DFT results

## rubidium scandium sulfide Rb$_3$Sc$_8$S$_{12}$ (P$\bar{3}$m1)
r²SCAN results
shear modulus: 35 GPa
Young's modulus: 86 GPa

## Ni$_5$Sb$_4$O$_{15}$ (P$\bar{3}$)
r²SCAN results
volume: 10.6 Å³ per atom

## RhGeRuTe3 (P21), (101) surface
r2SCAN+rVV10 results
surface energy: 0.94 J/m²

## Ni24Pt7AuGe30SiB (P1)
r²SCAN results
volume: 14.0 Å³ per atom

## intermetallic MoCrAl$_4$ (F222)
r²SCAN results
magnetic moment: 0.00 μB per atom

## AgIn5Hf2(BO3)8 (P-1)
r²SCAN results
volume: 10.7 Å³ per atom

## AlAgSeS (Pna2$_1$)
HSE06 results
theoretical band gap: 2.89 eV

## sodium zinc selenide Na$_2$ZnSe$_2$ (Ibam)
r2SCAN+rVV10 results
magnetic moment: 0.00 μB per atom

## NiGe$_2$O$_6$ (Pnma)
r²SCAN results
magnetic moment: 0.00 μB per atom

## gadolinium copper oxide GdCu$_2$O$_4$ (C2/c)
r²SCAN results
volume: 11.1 Å³ per atom

## Li3Mg2Be2Al3S10 (P21)
r²SCAN results
shear modulus: 27 GPa
Young's modulus: 70 GPa

## Cd$_9$Te$_7$Se$_2$ (P$\bar{4}$m2)
HSE06 results
theoretical least direct gap: 1.32 eV

## CaY6Mn5O18 (P21)
r2SCAN+U results
magnetisation: 0.63 T
lead of parallel spins over the best other order: 5 meV per magnetic atom

## barium copper ruthenium oxide Ba$_2$CuRuO$_6$ (P6$_3$/mmc)
r2SCANh results
largest atomic moment: 1.42 μB
magnetisation: 0.00 T

## tungsten platinum carbide W$_2$Pt$_2$C (P$\bar{3}$m1)
r²SCAN results
shear modulus: 76 GPa
Young's modulus: 209 GPa

## nickel zinc germanide Ni$_2$ZnGe$_3$ (P$\bar{4}$m2), (100) slab, spin-restricted
r²SCAN results
surface energy: 1.17 J/m²

## erbium ruthenium gallium germanide Er$_3$Ru$_2$GaGe$_2$ (Cmcm), (010) slab
RPBE results
adsorption energy of N by RPBE: -1.08 eV

## hafnium bismuth nitride Hf$_2$Bi$_2$N (R$\bar{3}$m)
vdW-DF-cx results
volume: 21.0 Å³ per atom

## Cu6Al19Se32 (Cm)
r²SCAN results
remark: the magnetic order is undecided
magnetic moment: 0.01 μB per atom

## GeNb$_4$S$_4$ (I4/mcm)
r²SCAN results
magnetic moment: 0.00 μB per atom

## Ta$_7$Se$_2$S (P4/nmm)
r2SCAN+rVV10 results
volume: 18.2 Å³ per atom

## W2MoZn3Al6 (P21/m)
r2SCAN+rVV10 results
density: 7.86 g/cm³
cohesive energy: 4.37 eV/atom
states at Fermi level: 0.06 per eV per atom

## TaMoS3 (P21/m)
r²SCAN results
magnetic moment: 0.00 μB per atom

## lithium chromium fluoride LiCrF$_6$ (Pna2$_1$)
r2SCAN+U+rVV10 results
shear modulus: 12 GPa
Young's modulus: 31 GPa

## AlYO$_3$ perovskite(100) surface
r²SCAN results
surface energy: 1.68 J/m²

## intermetallic Y$_3$Sc$_3$Ni$_2$ (Pmc2$_1$)
r²SCAN results
remark: the magnetic order is undecided
largest atomic moment: 0.06 μB
magnetisation: 0.04 T
size of the spin polarisation at Fermi level: 14 %

## Sb$_2$P$_3$N$_7$ (P$\bar{4}$2$_1$m)
r2SCAN+rVV10 results
magnetic moment: 0.00 μB per atom

## barium tin oxide Ba$_4$Sn$_3$O$_{10}$ (I4/mmm)
HSE06 results
volume: 14.9 Å³ per atom

## scandium zirconium carbide Sc$_3$Zr$_6$C$_8$ (P3m1)
r²SCAN results
density: 5.46 g/cm³
energy above competing phases: 21 meV/atom
cohesive energy: 7.17 eV/atom
states at Fermi level: 0.22 per eV per atom

## Ti$_4$KGeO$_2$Te$_2$ (P4/mmm), compare: mixture
RPBE results
band gap in RPBE: 0.00 eV

## intermetallic ScNiAl (Pnma)
r²SCAN results
bulk modulus: 117 GPa

## Ba$_{23}$HgSb$_8$B$_8$O$_{24}$ (P3m1)
r²SCAN results
magnetic moment: 0.00 μB per atom